Computed values

With GGA-PBEsol, we obtain for FeCo8 (space group I4/mmm) (-0.8% uniaxial strain along [100]) a volume of 10.5 Å^3/atom.
Calculations on intermetallic LuCo (space group No. 166) with PET-OMat-S (machine-learned potential) yield a volume of 18.4 Å^3/atom.
Calculations on Cu2GeS2Te2Zn (space group No. 5) with SevenNet-l3i5+D3(BJ) (machine-learned potential) yield a volume of 22.3 Å^3/atom.
Calculations on InAl3Sb3As (space group P3m1) with GGA-PBEsol yield a volume of 28.9 Å^3/atom.